compound & space group & system & functional & remark & CBM effective mass [m_0] & experiment \\
\hline
monoclinic Mg$_{3}$ZnCd$_{2}$S$_{3}$Se$_{3}$ & Cm & ε_[010] = -1.5%, uniaxial & GLLB-SC & - & 0.21 & - \\
V2Mo2O11 & R-3m & - & LDA+U & - & 0.65 & - \\
rhombohedral Sc$_{3}$AlO$_{6}$ & R3 & - & DFT (PBEsol) & - & 2.33 & - \\
Sc3YGa2N6 & Cm & - & DFT (PBEsol) & - & 0.30 & - \\
lead monoxide & - & sheet, -1.2% in-plane uniaxial strain perpendicular to the shortest lattice vector & DFT (r2SCAN) & - & 0.40 & - \\
TiPt$_{2}$S$_{2}$Se$_{4}$ & - & sheet, uniaxial strain of +2% parallel to the shortest primitive vector & DFT (r2SCAN) & doubtful: the k-points may have missed a band edge, or a crossing of bands & 1.10 & - \\
rhombohedral ordered Na$_{0.75}$Li$_{0.25}$Cl$_{0.75}$I$_{0.25}$ & R3m & biaxially strained by +1% in the (0001) plane & DFT (PBEsol) & - & 0.38 & - \\
monoclinic TiSi$_{3}$O$_{8}$ & C2 & - & PBEsol+U & doubtful & 4.79 & - \\
MgZnO2 & P-6m2 & -2.25% biaxial strain in the (10-10) plane & PBE+U & - & 0.27 & - \\
monoclinic Sn$_{3}$Si$_{2}$GeO$_{12}$ & P2 & pressure: 2.5 GPa & DFT (r2SCAN) & - & 0.40 & - \\
cubic barium titanium oxide & - & +5.4% [110]/[001] shear strain & DFT (PBE) & - & 0.59 & unstrained BaTiO3 (P4mm): electron mass = 6.5 m_e \\
KLaHf2O6 & Amm2 & - & DFT (PBEsol) & - & 0.62 & - \\
PbSrHf2O6 & Pmm2 & - & DFT (PBE) & doubtful & 1.06 & - \\
WSSe & - & sheet, +0.8% biaxial strain in its plane & PW91 & - & 0.33 & - \\
TiBr4 & C2/c & -1.2% biaxial strain in the (001) plane & DFT (PBE) & - & 3.57 & - \\
monoclinic Mg$_{5}$ZnO$_{6}$ & C2/m & (010) plane strained biaxially by +1.5%, remaining dimensions unchanged & DFT (PBE) & - & 0.31 & - \\
monoclinic ordered Ga$_{0.5}$Al$_{0.5}$P & Cm & - & DFT (PBEsol) & doubtful & 0.34 & - \\
hexagonal ordered Sn$_{0.5}$Si$_{0.5}$O$_{2}$ & P$\bar{6}$m2 & - & DFT (PBEsol) & - & 0.55 & - \\
HfSiO4 & Fmmm & - & DFT-LDA & - & 1.14 & - \\
PbMg5S2Se4 & Cm & - & DFT (PBEsol) & - & 0.68 & - \\
tetragonal BaMoS$_{4}$ & I4$_{1}$/a & ε_[001] = -1%, uniaxial & DFT (r2SCAN) & - & 1.23 & - \\
Pb3ZrSn2O9 & Pmm2 & - & DFT (PBE) & - & 0.38 & - \\
ZrSi5N8 & R-3m & - & DFT (PBE) & - & 0.48 & - \\
SrPbAsI & R3m & - & rev-vdW-DF2 & - & 0.37 & - \\
orthorhombic Zr$_{2}$TiSiO$_{8}$ & Cmmm & ε_[100] = -3%, uniaxial & DFT (r2SCAN) & doubtful & 1.96 & - \\
trigonal K$_{1.5}$Na$_{0.5}$SeO$_{4}$ & - & - & DFT (r2SCAN) & - & 0.56 & - \\
cubic titanium orthosilicate & F$\bar{4}$3m & - & DFT (PBE) & - & 3.84 & - \\
monoclinic In$_{2}$GaYN$_{4}$ & Pm & ε_[001] = -1%, uniaxial & DFT-LDA & - & 0.12 & - \\
trigonal Hf$_{2}$TiO$_{6}$ & P$\bar{3}$m1 & - & SCAN & - & 2.15 & - \\
orthorhombic ordered Hf$_{0.75}$Zr$_{0.25}$O$_{2}$ & Amm2 & ε_[100] = -0.8%, uniaxial & r2SCAN+rVV10 & - & 0.90 & - \\
Sn$_{2}$NBr & - & sheet & DFT (PBE) & - & 0.25 & - \\
YTaBr7Cl & P1 & -1.2% biaxial strain in the (100) plane & DFT-LDA & - & 1.50 & - \\